First-principles data

DFT (PBEsol) run on Rh3Zn (I4/mmm), O(i)^{0} center, Zn-rich environment, 32 atoms per supercell finished: ΔEf = 1.45 eV
r2SCAN meta-GGA run on Al3Nb2Rh (P63/mmc), v(Nb)^{0} center, 36-atom supercell finished: DOS within ~0.4 eV of EF = 0.570 states/eV per atom
SevenNet-l3i5 (machine-learned potential) run on Lu2O5Zr (0 0 1) surface (Cmcm), film 5.4 angstroms in thickness finished: surface energy = 1.34 J/m²
HSE06+D3(BJ) run on Hf4Se7Te (P3m1) finished: DOS within ~0.4 eV of EF = 0.123 states/eV per atom
MACE-MPA-0 (machine-learned potential) run on CuMgS4Sn (Imma), S(Cu)^{0} center, 28-atom simulation cell, with respect to the elemental phases (remark: doubtful: the cell, or its vacuum, may be too small for this result) finished: ΔEf = 1.36 eV
r2SCAN meta-GGA run on NbNiGe (Pnma), (100) surface, 12.5 Å film finished: surface energy = 2.72 J/m²
HSE06 hybrid DFT run on A15 SnTa3, Sb(Ta) center, on 1 of 24 sublattice sites finished: DOS within ~0.4 eV of EF = 0.552 states/eV per atom
HSE06 hybrid DFT run on CrIr5 (P4/mmm), Ru(Ir) center (site 2 of 3), on 1 of 45 sublattice sites finished: DOS within ~0.4 eV of EF = 0.683 states/eV per atom
HSE06 hybrid DFT run on GeSb3ScTe7 (P3m1), v(Te)^{0} center (site 4 of 7), 36-atom simulation cell, with respect to the elemental phases (remark: doubtful: it includes the strain energy of another functional's geometry) finished: ΔEf = 1.48 eV
LDA+U run on MnAuO3 (P21/m), (100) surface, 13.3 Å film (remark: not the ground state; doubtful: it includes the strain energy of another functional's geometry) finished: surface energy = 1.83 J/m²
r2SCAN meta-GGA run on C2N2NbZr3 (11-20) surface (R-3m), film 6.4 angstroms in thickness finished: surface energy = 3.09 J/m²
PET-OMat-S (machine-learned potential) run on MgSc2Se (11-20) surface (R-3m), film 3.6 angstroms in thickness finished: surface energy = 0.89 J/m²
r2SCAN meta-GGA run on BeMgTe4Zn2 (P3m1), v(Zn)^{0} center (site 2 of 2), 32-atom simulation cell, with respect to the elemental phases (remark: doubtful) finished: ΔEf = 2.52 eV
DFT-LDA run on Pd7Ru (Fm-3m), Ni(Ru) center, on 1 of 4 sublattice sites finished: DOS within ~0.4 eV of EF = 1.628 states/eV per atom
HSE06 hybrid DFT run on Cu8In3Sn (P3m1), In(Cu)^{0} center (site 1 of 4), 36-atom supercell finished: DOS within ~0.4 eV of EF = 0.211 states/eV per atom
r2SCAN+D3(BJ)-ATM+SOC run on ScI3 (R-3), sheet, 2 layers finished: cleavage energy Ecl = 0.18 J/m²